{"compound": "non-crystalline SiO₂ with free OH at an areal density of 1.4 nm⁻²", "system": "etch step (*O)3Si(OH) + HF(g) + NH3(g) → (*O)2SiF(OH) + *OH + NH3(g) (HF breaking the Si-O back bond, with NH3 as the proton's relay), scission of the 1.66 Å bond at the Si with starting Si-O bonds of 1.62, 1.64, 1.64 and 1.66 Å, in-plane cell area 1.45 nm²", "method": "transition-state theory on HSE06-D3(BJ)//r2SCAN+rVV10", "remark": "r2SCAN+rVV10 missed its lab check on barriers; a higher saddle may lie on the way; one patch of a glass that a learned potential made; one site of one small amorphous model; the barrier may be largely the molecule's release from another site; the saddle may be that of another motion; the surface is metastable, as it has a lower form", "log10(k/s⁻¹) for barrier crossing from the adsorbed state at 25 °C": -7.0, "log10(k/s⁻¹) for barrier crossing from the adsorbed state at 250 °C": 1.7, "log10(k/s⁻¹) for barrier crossing from the adsorbed state at 600 °C": 6.3}
{"compound": "otherwise clean AlSb(110)", "system": "reaction Cl* + H* → HCl(g) (recombinative desorption) at two bonded surface atoms (Al-Cl and Sb-H), 1.61 nm² cell", "method": "transition-state theory on rev-vdW-DF2//r2SCAN+rVV10", "remark": "r2SCAN+rVV10 missed its lab check on barriers; the products lie above the transition state", "log10(k/s⁻¹) at 400 °C": 3.5, "log10(k/s⁻¹) at 550 °C": 5.3, "log10(k/s⁻¹) at 700 °C": 6.5}